Computed values

- ThCr2Si2-type Co$_2$BaAs$_2$, (101) surface, half a plane of Ba termination above Co: r2SCAN surface energy γ 0.87 J m-2
- monoclinic Cu$_2$SiS$_3$, (010) surface, S termination above CuSiS: r2SCAN surface energy γ 0.50 J m-2
- CsKMo3O10 [P-1], (011) surface, ending in O over O and CsO: r2SCAN surface energy γ 0.22 J m-2
- NiCuS$_2$ [Cmc2$_1$, orthorhombic], (010) surface, S termination above Ni: r2SCAN surface energy γ 0.44 J m-2
- Ti5CuSb3 [P63/mcm], (10-11) surface, ending in half a plane of Ti2Cu over Sb: r2SCAN surface energy γ 1.56 J m-2
- AgYbSi [P-62m, hexagonal], (10-10) surface, half a plane of AgYbSi termination above Ag: r2SCAN surface energy γ 1.41 J m-2
- CrB-type yttrium monosilicide [Cmcm, orthorhombic], (010) surface, Y termination above Si: r2SCAN surface energy γ 1.09 J m-2
- Co$_2$YGe$_2$ [I4/mmm, tetragonal], (103) surface, Co termination above Ge: r2SCAN surface energy γ 1.29 J m-2
- Ag$_2$SeO$_4$ (silver selenate) [Fddd, orthorhombic], (010) surface, 2 O termination above Ag: r2SCAN surface energy γ 0.37 J m-2
- Cs2Mn3Te4 [Ibam], (001) surface, ending in half a plane of Cs over 2 Te: r2SCAN+rVV10 surface energy γ 0.34 J m-2
- Pd$_4$Eu$_3$As$_4$ [Pmmm, orthorhombic], (001) surface, half a plane of Eu termination above As: r2SCAN surface energy γ 1.03 J m-2
- PdSe (palladium(II) selenide) [P4$_2$/m, tetragonal], (001) surface, half a plane of Pd termination above 2 Se: r2SCAN surface energy γ 0.90 J m-2
- CsFeCl$_4$ (cesium tetrachloroferrate(III)) [Pnma, orthorhombic], (001) surface, Cl termination above Cl and CsCl$_2$: r2SCAN+U+rVV10 surface energy γ 0.14 J m-2
- BeZnTe$_2$ [Pmn2$_1$, orthorhombic], (100) surface, BeZnTe2 termination above BeZnTe2: r2SCAN+rVV10 surface energy γ 0.48 J m-2
- In$_2$SrBa$_2$O$_6$ [I4/mmm, tetragonal], (103) surface, Ba termination above O: r2SCAN surface energy γ 1.06 J m-2
- Ni$_3$P (trinickel phosphide) [Cmcm, orthorhombic], (001) surface, half a plane of NiP termination above Ni: r2SCAN surface energy γ 2.21 J m-2
- Sc$_2$S$_3$ (scandium sesquisulfide) [C2/m, monoclinic], (010) surface, ScS$_2$ termination above Sc$_2$S$_2$: r2SCAN surface energy γ 0.58 J m-2
- B2C2Er [No. 127], (100) surface plane, terminated by a half layer of Er over B: r2SCAN surface energy γ 2.39 J m-2
- Lu$_2$BaO$_4$ [Fd-3m, cubic], (311) surface, half a plane of Lu termination above 2 O: r2SCAN surface energy γ 1.05 J m-2
- C$_6$H$_8$Ag$_2$N$_4$O$_6$S [P-1, triclinic], (100) surface, H termination above O (out of HO), H (out of HO) and O: r2SCAN+rVV10 surface energy γ 0.30 J m-2
- CsOH·3H$_2$O [P2$_1$/c, monoclinic], (001) surface, CsH termination above O: r2SCAN+rVV10 surface energy γ 0.31 J m-2
- BiTb$_2$O$_2$ [I4/mmm, tetragonal], (001) surface, half a plane of Bi termination above Tb: r2SCAN surface energy γ 1.04 J m-2
- Rb$_2$SiF$_6$ (rubidium fluorosilicate) [Fm-3m, cubic], (111) surface, Rb termination above 3 F: r2SCAN surface energy γ 0.14 J m-2
- SnCu$_4$Mn [F-43m, cubic], (100) surface, half a plane of Mn termination above 2 Cu: r2SCAN surface energy γ 1.39 J m-2
- La$_2$LiSbO$_6$ [P2$_1$/c, monoclinic], (10-1) surface, O termination above O: r2SCAN surface energy γ 1.27 J m-2
- D019 GaFe$_3$ [P6$_3$/mmc, hexagonal], (0001) surface, GaFe3 termination above GaFe3: r2SCAN surface energy γ 1.87 J m-2
- Sr3Mg2Cu2P4 [P-3m1], (0001) surface, ending in Mg over P: r2SCAN surface energy γ 0.77 J m-2
- Ca2MnO4 [I41/acd], (110) surface, ending in O over Ca4Mn2O6: r2SCAN+U surface energy γ 1.30 J m-2
- Zn$_6$TiMg$_5$ [Cmmm, orthorhombic], (001) surface, half a plane of Mg termination above 3 Zn: r2SCAN surface energy γ 1.07 J m-2
- TaSn2 [Fddd], (010) surface, ending in Sn over Ta2Sn2: r2SCAN surface energy γ 1.27 J m-2
- Rh$_5$Ti$_3$ [Pbam, orthorhombic], (010) surface, half a plane of TiRh termination above Rh: r2SCAN surface energy γ 2.41 J m-2
- BaGe2F6 [C2/c], (11-1) surface, ending in F over F (out of GeF), Ge (out of GeF) and F: r2SCAN surface energy γ 0.24 J m-2